{"compound": "CuNbO3", "space_group": "R3c", "method": "DFT (r2SCAN)", "static permittivity": 190}
{"compound": "AgCuS", "space_group": "Cmcm", "method": "hybrid DFT (HSE06)", "static permittivity": 9}
{"compound": "SnP2Se6", "space_group": "Fdd2", "method": "r2SCAN+rVV10", "static permittivity": 10}
{"compound": "Na5Mg2AlF12", "space_group": "R3", "method": "DFT (r2SCAN)", "static permittivity": 7}
{"compound": "NaCaSb", "space_group": "Pnma", "method": "r2SCAN+rVV10", "static permittivity": 16}
{"compound": "RbHClF", "space_group": "Pmn21", "method": "DFT (r2SCAN)", "static permittivity": 5}
{"compound": "AgReO4", "space_group": "I41/a", "method": "r2SCAN+rVV10", "static permittivity": 8}
{"compound": "La3InS6", "space_group": "Pnn2", "method": "DFT (r2SCAN)", "static permittivity": 19}
{"compound": "Li2SrMgSb2", "space_group": "P3m1", "method": "DFT (r2SCAN)", "static permittivity": 17}
{"compound": "arsenopyrite-type RuSbTe", "space_group": "P21/c", "method": "DFT (r2SCAN)", "static permittivity": 30}
{"compound": "cubic double perovskite Ba2ZnUO6", "method": "DFT (r2SCAN)", "static permittivity": 22}
{"compound": "VRuAs", "space_group": "F-43m", "method": "DFT (r2SCAN)", "static permittivity": 45}
{"compound": "TlSb5S8", "space_group": "Pc", "method": "r2SCAN+rVV10", "static permittivity": 41}
{"compound": "CsBS2", "space_group": "I4/mcm", "method": "r2SCAN+rVV10", "static permittivity": 5}
{"compound": "NaTe2O6", "space_group": "C2/m", "method": "DFT-PBEsol", "static permittivity": 19}